According to HSE06-D3(BJ) on r²SCAN+rVV10 geometries, a bilayer of GaSe-type GaInS2 (S-Ga-In-S from the bottom) in AbbA AbbA stacking (registry given bottom first, anions in caps) (remark: not checked against measurements; sensitive to the layer spacing, which this method didn't relax) has an energy relative to AbbA BccB stacking of 106.37 meV per unit cell.